Relaxed structures from a DFT study of these cases:
- a Ga dangling bond (backed by three N) with added S near the interface of SiO2 on the polar faces of GaN
- a Ga dangling bond (backed by three N) near the interface of SiO2 on the polar faces of GaN

They can include metastable forms and reference structures, such as a clean host or a free molecule. Learned potentials proposed many of the starting structures, and made any amorphous part.

A periodic cell (Ga79H5N75O73SSi33, charge +5), relaxed in HSE06:
266
Lattice="11.4786 0 0 -0.4415 11.4701 0 0.483 -0.349 25.1699" pbc="T T T"
N 2.261 8.883 0.45
N 8.418 7.238 0.521
N 4.542 11.148 0.602
N 9.338 4.221 0.718
N 3.183 5.769 0.725
N 0.079 6.517 0.721
N 5.369 8.045 0.694
N 1.85 0.499 0.845
N 6.205 4.92 0.75
N 10.668 9.595 0.831
N 7.673 10.376 0.85
N 10.267 1.221 0.912
N 7.151 1.961 0.892
N 0.967 3.508 0.858
N 4.059 2.754 0.956
Ga 10.21 7.767 1.246
Ga 4.027 9.382 1.208
Ga 3.672 0.916 1.344
Ga 7.97 5.474 1.263
Ga 1.834 7.099 1.261
Ga 7.153 8.575 1.318
Ga 0.984 10.13 1.309
Ga 6.709 0.144 1.358
Ga 8.931 2.47 1.424
Ga 2.717 4.035 1.435
Ga 11.08 4.781 1.358
Ga 4.95 6.245 1.372
Ga 0.519 1.741 1.482
Ga 5.828 3.222 1.505
Ga 9.407 10.921 1.476
N 4.044 9.341 3.225
N 6.703 0.146 3.33
N 3.636 0.919 3.332
N 11.108 4.755 3.329
N 8.016 5.525 3.267
N 4.938 6.282 3.32
N 1.856 7.071 3.26
N 10.212 7.8 3.251
N 7.145 8.556 3.283
N 0.981 10.095 3.285
N 0.544 1.709 3.413
N 8.906 2.467 3.385
N 5.821 3.22 3.426
N 2.726 4.009 3.378
N 9.376 10.866 3.41
Ga 0.086 6.547 3.915
Ga 8.474 7.286 3.941
Ga 5.373 8.07 3.926
Ga 2.309 8.831 3.94
Ga 10.706 9.557 3.946
Ga 1.874 0.399 3.958
Ga 10.253 1.188 4.003
Ga 7.145 1.917 3.992
Ga 4.045 2.7 4.004
Ga 0.962 3.497 4.002
Ga 9.342 4.263 3.963
Ga 6.273 5.017 3.977
Ga 3.174 5.796 3.967
Ga 7.593 10.335 3.953
Ga 4.503 11.097 3.955
N 1.856 0.401 5.913
N 10.249 1.18 5.947
N 7.122 1.933 5.927
N 0.956 3.486 5.94
N 9.338 4.265 5.919
N 6.257 5.022 5.926
N 3.179 5.787 5.927
N 0.087 6.543 5.901
N 8.472 7.303 5.913
N 5.376 8.063 5.905
N 2.303 8.83 5.915
N 10.706 9.568 5.91
N 7.585 10.344 5.907
N 4.496 11.102 5.922
N 4.036 2.715 5.957
Ga 8.89 2.462 6.5
Ga 11.11 4.761 6.544
Ga 7.136 8.575 6.55
Ga 9.361 10.844 6.514
Ga 6.704 0.149 6.553
Ga 3.608 0.916 6.552
Ga 0.55 1.692 6.553
Ga 5.816 3.238 6.555
Ga 2.708 4.013 6.568
Ga 8.005 5.531 6.567
Ga 4.939 6.288 6.583
Ga 1.849 7.052 6.552
Ga 10.235 7.807 6.557
Ga 4.062 9.329 6.574
Ga 0.978 10.106 6.561
N 8.871 2.445 8.42
N 6.714 0.148 8.511
N 3.606 0.92 8.508
N 0.565 1.678 8.512
N 5.812 3.246 8.511
N 2.678 4.02 8.52
N 11.106 4.742 8.512
N 7.992 5.525 8.534
N 1.857 7.04 8.526
N 7.138 8.579 8.516
N 0.991 10.113 8.544
N 9.378 10.831 8.463
N 4.949 6.272 8.57
N 10.236 7.807 8.559
N 4.069 9.321 8.565
Ga 10.223 1.187 8.983
Ga 9.316 4.202 9.048
Ga 7.127 1.95 9.115
Ga 4.021 2.738 9.063
Ga 0.099 6.512 9.101
Ga 8.434 7.303 9.139
Ga 2.284 8.815 9.149
Ga 10.712 9.613 9.14
Ga 7.624 10.359 9.142
Ga 4.503 11.144 9.112
Ga 1.873 0.418 9.213
Ga 0.934 3.455 9.181
Ga 6.253 4.989 9.237
Ga 3.183 5.763 9.194
Ga 5.412 8.042 9.194
N 10.194 1.198 10.859
N 3.97 2.785 10.954
N 9.28 4.147 10.958
N 7.087 1.951 11.067
N 0.094 6.52 11.128
N 8.43 7.311 11.143
N 2.309 8.793 11.146
N 7.694 10.38 11.093
N 4.484 11.153 11.104
N 0.84 3.431 11.208
N 3.197 5.758 11.173
N 5.428 8.061 11.221
N 10.766 9.587 11.185
N 1.905 0.425 11.284
N 6.273 4.972 11.325
Ga 10.218 7.805 11.446
Ga 4.083 9.355 11.472
Ga 8.876 2.383 11.641
Ga 10.964 4.745 11.607
Ga 9.475 10.951 11.642
Ga 6.749 0.165 11.681
Ga 3.719 1.063 11.712
Ga 0.387 1.567 11.696
Ga 5.712 3.125 11.734
Ga 8.117 5.473 11.703
Ga 1.882 7.006 11.713
Ga 2.661 3.954 11.796
Ga 4.946 6.275 11.924
Ga 7.193 8.664 11.876
Ga 1.049 10.093 11.941
O 10.979 0.337 13.132
O 9.538 5.529 13.057
O 4.892 2.122 13.214
H 2.619 3.846 13.325
O 6.629 -0.096 13.43
O 9.059 2.079 13.428
O 7.311 8.962 13.666
O 1.429 9.664 13.673
O 4.933 6.326 13.781
O 0.372 5.496 13.933
Si 9.861 0.929 14.228
S 1.444 6.618 14.234
Si 7.047 10.404 14.377
Si 10.233 5.49 14.494
O 8.503 11.128 14.646
O 3.268 8.115 14.735
Si 5.054 2.494 14.801
O 6.263 3.596 14.844
Si 2.398 9.536 14.941
O 3.532 10.681 14.933
O 2.644 5.683 14.999
Si 4.147 6.806 15.065
O 10.114 4.113 15.243
O 3.658 3.199 15.3
O 9.973 6.796 15.363
O 10.655 1.561 15.489
O 6.094 10.306 15.694
O 5.341 1.25 15.764
O 1.028 3.398 15.805
O 7.64 5.759 15.821
Si 2.473 4.058 15.896
Si 4.718 11.117 15.985
Si 10.935 3.016 16.114
Si 6.963 4.28 16.149
O 1.628 9.406 16.321
Si 8.722 6.864 16.427
O 4.805 6.763 16.517
O 8.336 8.421 16.618
O 8.007 3.245 16.784
O 10.6 9.786 16.841
O 5.757 4.494 17.209
O 2.714 4.663 17.308
Si 0.569 9.499 17.535
Si 9.123 9.576 17.485
O 4.203 10.757 17.461
O 10.431 3.129 17.641
O 8.207 10.896 17.661
O 9.248 6.326 17.847
Si 5.393 5.931 17.859
Si 8.863 3.101 18.166
O 0.595 8.08 18.331
O 0.995 10.72 18.512
O 6.756 6.437 18.581
O 8.544 1.725 18.898
Si 2.867 4.956 18.896
Si 8.05 0.195 18.984
O 4.232 5.838 18.961
O 9.463 9.117 19.002
Si 4.472 11.193 19.008
O 6.466 0.109 19.071
Si 8.248 5.916 19.065
O 8.419 4.306 19.158
O 4.069 1.072 19.278
O 1.576 5.786 19.338
O 3.02 3.549 19.608
Si 1.037 7.273 19.674
Si 1.237 -0.153 20.018
O 4.073 9.974 20.011
O 1.665 1.402 20.157
Si 3.157 2.055 20.178
O 2.278 8.055 20.323
Si 9.496 10.044 20.344
O 8.181 10.966 20.328
O 8.659 6.606 20.445
O 10.741 11.066 20.427
O 11.272 7.072 20.699
Si 2.896 9.393 20.972
O 1.746 10.523 21.05
Si 9.809 7.338 21.32
O 9.555 8.924 21.487
O 3.891 2.247 21.607
O 5.353 0.124 22.311
O 3.245 8.997 22.518
Si 4.749 1.538 22.757
O 9.648 6.752 22.848
O 5.704 8.991 23.422
O 5.948 2.322 23.544
O 4.898 4.522 23.498
O 1.111 7.662 23.516
O 11.05 4.587 23.569
O 2.298 5.05 23.574
O 9.701 2.252 23.658
O 8.347 4.476 23.656
O 6.936 6.578 23.667
O 7.738 -0.218 23.843
O 1.066 1.223 23.756
O 4.243 6.938 23.81
O 8.279 8.648 23.827
Si 2.253 8.733 23.785
Ga 5.555 10.732 23.753
O 3.646 1.05 23.904
Ga 6.589 4.09 23.945
Ga 0.734 5.917 23.907
Si 8.497 7.063 23.935
O 1.578 10.218 23.895
O 9.864 10.672 23.851
Ga 10.8 0.917 24.08
Si 9.761 3.795 24.052
Si 3.736 5.415 24.092
Si 5.705 7.586 24.084
Si 2.26 0.302 24.242
Si 8.397 10.182 24.239
H 7.63 1.573 25.036
H 1.457 3.112 25.004
H 11.098 9.366 24.984
H 4.613 2.424 25.11

A periodic cell (Ga79H5N75O73SSi33, charge +5), relaxed in HSE06:
266
Lattice="11.4786 0 0 -0.4415 11.4701 0 0.483 -0.349 25.1699" pbc="T T T"
N 8.415 7.265 0.508
N 2.242 8.902 0.468
N 4.542 11.17 0.585
N 9.342 4.24 0.705
N 6.208 4.941 0.75
N 3.179 5.787 0.718
N 0.077 6.529 0.738
N 5.366 8.074 0.686
N 1.849 0.526 0.848
N 10.665 9.623 0.828
N 7.676 10.399 0.82
N 10.269 1.24 0.899
N 7.157 1.981 0.885
N 0.967 3.526 0.853
N 4.071 2.779 0.965
Ga 10.215 7.793 1.241
Ga 4.029 9.408 1.202
Ga 6.715 0.169 1.345
Ga 3.68 0.943 1.332
Ga 7.974 5.488 1.251
Ga 1.839 7.108 1.268
Ga 7.154 8.602 1.312
Ga 0.977 10.16 1.325
Ga 8.934 2.487 1.418
Ga 2.722 4.049 1.427
Ga 11.079 4.789 1.365
Ga 4.956 6.259 1.356
Ga 0.517 1.764 1.485
Ga 5.843 3.24 1.509
Ga 9.405 10.944 1.473
N 10.218 7.832 3.247
N 4.055 9.374 3.212
N 6.719 0.177 3.32
N 3.646 0.948 3.321
N 11.112 4.78 3.336
N 8.029 5.551 3.258
N 4.952 6.309 3.31
N 1.862 7.1 3.257
N 7.16 8.59 3.271
N 0.985 10.13 3.291
N 0.546 1.739 3.416
N 8.919 2.495 3.381
N 5.841 3.246 3.432
N 2.732 4.035 3.372
N 9.381 10.904 3.406
Ga 1.88 0.445 3.928
Ga 9.34 4.291 3.94
Ga 6.286 5.05 3.947
Ga 3.183 5.828 3.92
Ga 0.086 6.58 3.878
Ga 8.475 7.315 3.908
Ga 5.381 8.105 3.878
Ga 2.316 8.868 3.899
Ga 10.7 9.599 3.916
Ga 7.599 10.375 3.928
Ga 4.516 11.138 3.914
Ga 10.252 1.229 3.989
Ga 7.163 1.952 3.975
Ga 4.057 2.736 3.959
Ga 0.967 3.531 3.978
N 1.873 0.451 5.903
N 7.162 1.965 5.934
N 4.066 2.749 5.927
N 0.975 3.521 5.938
N 9.35 4.289 5.922
N 6.288 5.05 5.927
N 3.202 5.824 5.894
N 0.101 6.578 5.891
N 8.485 7.325 5.907
N 5.406 8.101 5.871
N 2.325 8.868 5.891
N 10.711 9.615 5.896
N 7.61 10.379 5.9
N 4.527 11.146 5.899
N 10.261 1.223 5.958
Ga 6.737 0.181 6.518
Ga 3.641 0.954 6.487
Ga 0.561 1.726 6.518
Ga 8.919 2.496 6.513
Ga 5.844 3.254 6.503
Ga 2.747 4.042 6.488
Ga 11.12 4.789 6.489
Ga 8.039 5.553 6.542
Ga 4.966 6.326 6.502
Ga 1.876 7.083 6.476
Ga 10.249 7.848 6.489
Ga 7.163 8.61 6.501
Ga 4.098 9.368 6.495
Ga 0.994 10.143 6.479
Ga 9.377 10.889 6.492
N 6.758 0.185 8.5
N 3.65 0.965 8.464
N 0.58 1.73 8.53
N 8.914 2.493 8.483
N 5.846 3.253 8.489
N 2.743 4.059 8.457
N 11.118 4.778 8.483
N 4.986 6.319 8.508
N 1.893 7.077 8.486
N 10.25 7.864 8.512
N 7.177 8.618 8.496
N 4.122 9.366 8.499
N 1.01 10.158 8.477
N 9.395 10.891 8.471
N 8.041 5.545 8.584
Ga 10.244 1.219 9.021
Ga 4.055 2.772 9.021
Ga 0.105 6.56 8.977
Ga 2.335 8.885 8.998
Ga 4.543 11.182 9.044
Ga 1.921 0.452 9.086
Ga 7.161 1.972 9.109
Ga 1 3.545 9.066
Ga 9.376 4.233 9.103
Ga 6.25 5.008 9.122
Ga 3.237 5.796 9.086
Ga 8.473 7.355 9.075
Ga 5.447 8.083 9.12
Ga 10.734 9.665 9.071
Ga 7.648 10.393 9.131
N 4.002 2.826 10.942
N 10.266 1.24 10.967
N 0.126 6.577 10.978
N 2.361 8.876 11.001
N 4.513 11.188 11.033
N 7.138 1.96 11.096
N 0.969 3.549 11.084
N 9.359 4.214 11.148
N 3.243 5.823 11.123
N 10.797 9.634 11.106
N 7.715 10.397 11.101
N 1.947 0.48 11.201
N 6.247 4.977 11.212
N 8.491 7.331 11.175
N 5.472 8.093 11.155
Ga 1.899 7.092 11.308
Ga 0.542 1.733 11.356
Ga 8.035 5.509 11.43
Ga 10.287 7.854 11.369
Ga 4.137 9.389 11.405
Ga 3.755 1.08 11.646
Ga 11.121 4.809 11.638
Ga 6.757 0.161 11.689
Ga 5.745 3.132 11.663
Ga 9.485 10.945 11.7
Ga 8.911 2.393 11.753
Ga 2.735 4.039 11.782
Ga 4.993 6.327 11.843
Ga 1.077 10.142 11.751
Ga 7.214 8.678 11.861
O 4.869 1.988 13.189
H 2.668 4.034 13.34
O 10.538 -0.131 13.39
O 11.051 5.412 13.354
O 5.969 11.125 13.383
O 8.829 1.886 13.51
O 1.628 9.815 13.467
O 5.202 6.269 13.692
O 7.262 8.84 13.685
O 3.858 8.411 14.23
Si 9.536 0.696 14.355
Si 6.803 10.216 14.409
Si 2.588 9.39 14.626
Si 5.061 2.222 14.779
S 1.685 6.875 14.807
O 6.17 3.403 14.903
Si 10.757 5.478 14.886
Si 4.496 7.025 14.886
O 8.071 11.063 14.997
O 3.005 6.205 15.19
O 9.752 6.666 15.263
O 3.562 2.701 15.364
O 3.155 10.624 15.431
O 10.48 4.051 15.517
O 10.299 1.375 15.626
O 0.728 6.024 15.626
O 1.711 8.232 15.564
O 5.778 9.96 15.658
O 5.404 1.003 15.76
O 7.507 5.644 15.825
O 1.008 2.538 16.237
Si 6.835 4.181 16.169
Si 4.597 10.938 16.154
Si 10.83 2.697 16.326
Si 2.426 3.178 16.3
Si 8.597 6.732 16.395
O 5.102 7.006 16.386
O 8.225 8.309 16.7
O 10.433 9.781 16.758
O 7.889 3.207 16.892
O 5.578 4.519 17.129
O 2.61 4.372 17.252
Si 8.905 9.614 17.369
Si 5.367 6.023 17.71
O 4.265 10.688 17.68
O 10.298 2.919 17.824
O 9.168 6.201 17.807
O 7.878 10.757 17.792
Si 11.287 9.553 18.142
Si 8.726 3.02 18.286
O 0.479 8.13 18.398
O 6.697 6.377 18.569
O 4.08 5.956 18.673
O 0.626 10.824 18.67
Si 2.827 4.943 18.797
O 9.755 9.472 18.944
O 8.406 1.637 19.006
Si 8.178 5.858 19.067
Si 7.882 0.135 19.151
O 1.514 5.779 19.15
Si 4.372 11.188 19.211
O 3.914 1.061 19.312
O 8.329 4.254 19.254
O 6.333 0.159 19.397
O 3.049 3.605 19.624
Si 0.986 7.21 19.683
O 3.964 9.935 20.128
Si 1.14 -0.03 20.225
O 1.639 1.495 20.321
Si 3.155 2.124 20.283
O 2.194 8.003 20.35
O 8.615 6.665 20.367
O 8.094 10.84 20.413
Si 9.516 10.159 20.532
O 11.086 -0.197 20.722
O 11.224 6.917 20.67
Si 2.791 9.334 21.06
O 1.631 10.472 21.076
Si 9.786 7.254 21.323
O 9.655 8.865 21.41
O 3.97 2.317 21.634
O 5.276 0.114 22.319
O 3.178 8.935 22.559
Si 4.79 1.556 22.814
O 9.581 6.712 22.819
O 5.701 9.002 23.386
O 4.889 4.532 23.493
O 11.029 4.632 23.543
O 2.3 5.097 23.544
O 6.004 2.299 23.577
O 9.731 2.282 23.616
O 8.328 4.474 23.65
O 1.04 7.693 23.552
O 1.065 1.221 23.714
O 6.924 6.612 23.658
Ga 5.545 10.742 23.75
O 7.733 -0.22 23.785
O 4.233 6.962 23.819
O 8.325 8.672 23.764
O 9.847 10.708 23.776
O 3.626 1.119 23.916
Si 8.473 7.085 23.948
Si 2.207 8.734 23.863
O 1.592 10.249 23.894
Si 9.755 3.818 24.049
Ga 6.568 4.066 23.965
Ga 0.736 5.923 23.953
Ga 10.801 0.941 24.094
Si 3.744 5.433 24.089
Si 5.689 7.612 24.084
Si 8.396 10.202 24.222
Si 2.261 0.334 24.26
H 7.613 1.611 25.03
H 1.456 3.129 25
H 11.1 9.391 24.982
H 4.635 2.458 25.121

A periodic cell (Ga79H5N75O73SSi33, charge +4, net moment 1 μB), relaxed in HSE06:
266
Lattice="11.4786 0 0 -0.4415 11.4701 0 0.483 -0.349 25.1699" pbc="T T T"
N 8.419 7.266 0.498
N 2.246 8.902 0.463
N 4.547 11.172 0.584
N 9.346 4.24 0.7
N 6.213 4.939 0.745
N 3.183 5.785 0.716
N 0.081 6.528 0.736
N 5.37 8.074 0.685
N 1.855 0.527 0.843
N 0.972 3.525 0.849
N 10.67 9.625 0.824
N 7.68 10.399 0.815
N 10.273 1.241 0.898
N 7.163 1.98 0.884
N 4.078 2.778 0.962
Ga 10.22 7.795 1.243
Ga 4.034 9.409 1.206
Ga 3.685 0.943 1.341
Ga 7.979 5.489 1.254
Ga 1.843 7.107 1.272
Ga 7.159 8.602 1.315
Ga 0.981 10.161 1.327
Ga 6.72 0.169 1.352
Ga 8.939 2.488 1.424
Ga 2.727 4.046 1.429
Ga 11.084 4.788 1.368
Ga 4.96 6.258 1.358
Ga 0.522 1.764 1.489
Ga 5.849 3.24 1.513
Ga 9.409 10.944 1.476
N 1.869 7.099 3.25
N 10.224 7.833 3.242
N 4.063 9.374 3.207
N 6.727 0.177 3.321
N 3.653 0.947 3.321
N 11.119 4.779 3.33
N 8.037 5.552 3.256
N 4.961 6.309 3.305
N 7.168 8.59 3.269
N 0.991 10.131 3.287
N 0.553 1.739 3.414
N 8.927 2.496 3.382
N 5.85 3.246 3.431
N 2.739 4.033 3.368
N 9.388 10.904 3.405
Ga 1.886 0.443 3.937
Ga 3.19 5.827 3.923
Ga 0.093 6.579 3.883
Ga 8.485 7.315 3.917
Ga 5.388 8.104 3.885
Ga 2.323 8.868 3.902
Ga 10.707 9.598 3.924
Ga 7.607 10.374 3.936
Ga 4.523 11.136 3.923
Ga 10.26 1.229 3.998
Ga 7.171 1.952 3.984
Ga 4.064 2.737 3.967
Ga 0.973 3.531 3.986
Ga 9.349 4.292 3.95
Ga 6.295 5.051 3.955
N 1.883 0.449 5.903
N 7.174 1.965 5.938
N 4.077 2.749 5.927
N 0.983 3.522 5.937
N 9.361 4.29 5.925
N 6.299 5.05 5.927
N 3.212 5.822 5.88
N 0.109 6.577 5.875
N 8.498 7.324 5.908
N 5.416 8.101 5.869
N 2.336 8.868 5.877
N 10.722 9.612 5.896
N 7.62 10.378 5.903
N 4.537 11.144 5.899
N 10.271 1.222 5.96
Ga 6.746 0.18 6.529
Ga 3.651 0.952 6.496
Ga 0.573 1.727 6.53
Ga 8.932 2.499 6.527
Ga 5.854 3.256 6.513
Ga 2.756 4.047 6.499
Ga 11.133 4.796 6.507
Ga 4.971 6.325 6.513
Ga 1.884 7.082 6.479
Ga 10.267 7.842 6.508
Ga 7.173 8.606 6.51
Ga 4.103 9.364 6.508
Ga 1.008 10.137 6.493
Ga 9.389 10.887 6.502
Ga 8.05 5.552 6.557
N 1.901 7.074 8.441
N 6.769 0.186 8.504
N 3.664 0.963 8.464
N 0.594 1.727 8.53
N 8.931 2.498 8.493
N 5.86 3.254 8.491
N 2.754 4.063 8.452
N 11.135 4.785 8.489
N 4.991 6.319 8.501
N 10.273 7.856 8.518
N 7.193 8.615 8.498
N 4.129 9.36 8.497
N 1.027 10.149 8.474
N 9.408 10.892 8.474
N 8.054 5.543 8.59
Ga 10.26 1.219 9.034
Ga 4.062 2.777 9.022
Ga 0.153 6.564 9.04
Ga 2.336 8.848 9.039
Ga 1.935 0.442 9.093
Ga 7.175 1.975 9.117
Ga 1.016 3.548 9.075
Ga 9.4 4.24 9.125
Ga 6.254 5.015 9.13
Ga 3.223 5.818 9.121
Ga 8.494 7.355 9.087
Ga 5.456 8.079 9.124
Ga 10.751 9.66 9.077
Ga 7.66 10.391 9.137
Ga 4.551 11.173 9.055
N 4.021 2.814 10.937
N 10.282 1.24 10.98
N 0.156 6.573 11.004
N 2.369 8.863 10.987
N 4.536 11.18 11.044
N 7.158 1.962 11.101
N 0.984 3.546 11.082
N 3.256 5.813 11.077
N 10.808 9.636 11.102
N 7.728 10.397 11.102
N 1.96 0.476 11.188
N 9.381 4.218 11.175
N 6.265 4.979 11.216
N 8.508 7.336 11.178
N 5.485 8.089 11.153
Ga 0.564 1.736 11.359
Ga 8.051 5.513 11.436
Ga 10.322 7.844 11.365
Ga 4.127 9.374 11.392
Ga 3.766 1.072 11.646
Ga 5.757 3.135 11.649
Ga 6.772 0.161 11.691
Ga 11.156 4.826 11.666
Ga 1.939 7.09 11.734
Ga 1.108 10.121 11.733
Ga 9.504 10.939 11.701
Ga 8.93 2.394 11.77
Ga 2.759 4.058 11.765
Ga 4.968 6.317 11.827
Ga 7.221 8.673 11.855
O 4.861 1.964 13.19
H 2.706 4.001 13.322
O 10.542 -0.146 13.4
O 11.171 5.276 13.44
O 6.037 11.184 13.411
O 8.838 1.87 13.527
O 1.63 9.899 13.477
O 5.13 6.261 13.685
O 7.265 8.851 13.681
O 3.864 8.466 14.262
Si 9.55 0.682 14.367
Si 6.825 10.223 14.417
Si 2.58 9.429 14.626
Si 5.05 2.213 14.773
O 6.146 3.41 14.892
Si 10.761 5.462 14.936
S 1.517 6.956 14.854
Si 4.388 7.019 14.855
O 8.112 11.031 15.04
O 2.865 6.249 15.093
O 9.693 6.641 15.184
O 3.544 2.683 15.358
O 3.159 10.669 15.425
O 10.311 1.371 15.637
O 10.424 4.068 15.613
O 1.704 8.311 15.612
O 5.791 9.979 15.662
O 5.413 1.022 15.784
O 7.451 5.66 15.812
O 0.647 6.08 15.785
Si 4.6 10.949 16.147
Si 6.808 4.186 16.155
O 0.992 2.564 16.265
Si 2.415 3.195 16.28
Si 8.562 6.746 16.34
Si 10.812 2.693 16.357
O 4.992 6.962 16.366
O 8.213 8.331 16.649
O 10.427 9.794 16.73
O 7.878 3.219 16.873
O 5.562 4.502 17.139
O 2.628 4.395 17.222
Si 8.885 9.644 17.313
Si 5.325 6.015 17.688
O 4.264 10.668 17.671
O 9.137 6.226 17.76
O 7.865 10.777 17.782
O 10.268 2.868 17.86
Si 11.267 9.55 18.119
Si 8.689 3.024 18.278
O 0.452 8.124 18.387
O 6.665 6.401 18.529
O 4.069 5.939 18.696
O 0.617 10.811 18.656
Si 2.811 4.933 18.78
O 9.734 9.482 18.91
O 8.322 1.658 19.011
Si 8.147 5.882 19.02
Si 7.854 0.138 19.145
O 1.491 5.763 19.133
O 8.302 4.28 19.224
Si 4.352 11.163 19.2
O 3.898 1.039 19.299
O 6.31 0.121 19.414
O 3.015 3.581 19.596
Si 0.959 7.193 19.663
O 3.933 9.913 20.116
Si 1.127 -0.047 20.212
O 1.632 1.474 20.322
Si 3.145 2.108 20.266
O 8.587 6.683 20.326
O 2.167 7.978 20.34
O 8.086 10.849 20.4
Si 9.502 10.156 20.499
O 11.197 6.898 20.648
O 11.071 -0.2 20.7
Si 2.765 9.309 21.05
O 1.602 10.443 21.069
Si 9.759 7.251 21.293
O 9.645 8.864 21.38
O 3.974 2.311 21.61
O 5.266 0.106 22.323
O 3.167 8.912 22.545
Si 4.788 1.557 22.801
O 9.554 6.708 22.788
O 5.694 9.005 23.389
O 4.886 4.526 23.492
O 11.022 4.646 23.536
O 2.3 5.103 23.54
O 6.008 2.297 23.556
O 9.742 2.286 23.607
O 8.326 4.467 23.643
O 1.03 7.7 23.556
O 1.066 1.219 23.709
O 6.922 6.615 23.654
O 7.735 -0.22 23.776
O 4.237 6.958 23.817
O 8.328 8.676 23.754
Ga 5.546 10.746 23.756
O 9.85 10.71 23.774
O 3.622 1.14 23.907
Si 8.471 7.088 23.939
Si 2.207 8.733 23.862
O 1.612 10.255 23.883
Si 9.756 3.82 24.046
Ga 6.567 4.063 23.965
Ga 0.737 5.927 23.956
Ga 10.803 0.942 24.097
Si 3.745 5.431 24.09
Si 5.689 7.613 24.087
Si 8.398 10.204 24.219
Si 2.267 0.34 24.258
H 7.621 1.609 25.029
H 1.461 3.126 24.997
H 11.102 9.393 24.978
H 4.636 2.453 25.118
